## fcc Al
PET-OMAD results
thermal pressure coefficient at 300 K from a machine-learning potential: 4.65 MPa/K

## beta″-Al3Mg
PET-OMAD results
thermal pressure coefficient at 300 K from a machine-learning potential: 5.53 MPa/K

## CeHg2Mg in No. 225
PET-OMat results
thermal pressure coefficient at 300 K from a machine-learning potential: 3.09 MPa/K